First-principles data

Crystal	System	Theory	Wiberg bond order from B to the ligand's alcohol O	Wiberg bond order from B to the ligand's carboxyl O	Wiberg bond order from B to hydroxide	Wiberg bond order from B to water
neutral complex [B(C₆H₆O₇)(OH)(H₂O)] in water	tetrahedral, singlet, ligand bound by 1 alcohol O and 1 carboxyl O, protonated at carboxyl O ×2; ligand, in any protonation state: citrate	ωB97M-V/SMD//B3LYP-D4 with no outer waters	0.77	0.70	0.94	0.55